DFT results

[Eliashberg theory (on r2SCAN's linear response, with PBEsol's spin-orbit correction)] Sn5Ga2La4 in P2/m: Sommerfeld constant from r2SCAN with any spin-orbit coupling correction included = 10.73 mJ/(mol K²), anisotropic Eliashberg Tc with the r2SCAN functional (incl. SOC correction, if any) = 0.1 K, EPC constant λ (r2SCAN, SOC-corrected where applicable) = 0.38, Tc (iso. Eliashberg, r2SCAN, incl. any SOC correction) = 0.0 K, λ⟨ω²⟩ = 42.3 meV², ω_log (r2SCAN, with any SOC correction) = 7.8 meV